Calculated properties

Within GLLB-SC, WS2 (tungsten disulphide) [P63/mmc] (ε_biax = +4.5% in the (0001) plane) is found to have a theoretical minimum vertical band gap of 1.456 eV. Experiment gives unstrained WS2 (P63/mmc) a smallest direct gap of 1.98 eV (300 K, A exciton transition energy, exciton binding not added).